Computed values

* CaMgZr2P4 in P4/mmm: MACE-MPA-0 (machine-learned potential) average volume per atom 19.7 A^3/atom
* Ti3NbSe8 in Pm-3m, at 4.5 GPa: PBE (remark: doubtful) DOS near EF (about ±0.4 eV) 1.017 states/eV per atom, spin polarisation near the Fermi level 31.60 %
* GeSnSTe in P4/mmm, P = 1 GPa: rev-vdW-DF2 average volume per atom 25.5 A^3/atom
* MgZn5O6 in P3m1, biaxially strained by -1.5% in the (10-10) plane: PBEsol average volume per atom 11.7 A^3/atom